DFT results

With optB88-vdW, we obtain for Ta2O3Se (P3m1, no. 156) an electronic density of states at the Fermi level N(EF) of 1.412 states/eV per atom.

With LDA, we obtain for ordered Ga0.125Al0.875 (R-3m, no. 166) an electronic density of states at the Fermi level N(EF) of 0.426 states/eV per atom.